Simulation summary

Sc$_2$SbAsO$_8$ (space group P$\bar{1}$, No. 2) was studied in PBEsol, where its strong optical absorption onset E$_{onset}$ at 10 μm⁻¹ equals 3.589 eV, its R at 589 nm equals 15.88 %, its real refractive index (589 nm) equals 2.325, its extinction coefficient at 589 nm equals 0.001, its real refractive index (193 nm) equals 2.130 and its extinction coefficient at 193 nm equals 0.937. delafossite CuGaO$_2$ (space group R$\bar{3}$m, No. 166) was studied in PBEsol, where its strong optical absorption onset E$_{onset}$ at 10 μm⁻¹ equals 2.565 eV, its R at 589 nm equals 22.61 %, its real refractive index (589 nm) equals 2.813, its extinction coefficient at 589 nm equals 0.014, its real refractive index (193 nm) equals 1.686 and its extinction coefficient at 193 nm equals 1.072. Mg$_2$AgGaSe$_3$S (space group Cm, No. 8) was studied in TASK, where its strong optical absorption onset E$_{onset}$ at 10 μm⁻¹ equals 3.781 eV, its R at 589 nm equals 14.06 %, its real refractive index (589 nm) equals 2.200, its extinction coefficient at 589 nm equals 0.000, its real refractive index (193 nm) equals 2.329 and its extinction coefficient at 193 nm equals 0.824. Na$_4$Cd$_4$P$_2$BiSb (space group Pm, No. 6) was studied in TASK (remark: doubtful: so small a gap may close between the k-points), where its strong optical absorption onset E$_{onset}$ at 10 μm⁻¹ equals 2.012 eV, its R at 589 nm equals 32.35 %, its real refractive index (589 nm) equals 3.533, its extinction coefficient at 589 nm equals 0.587, its real refractive index (193 nm) equals 1.170 and its extinction coefficient at 193 nm equals 2.128.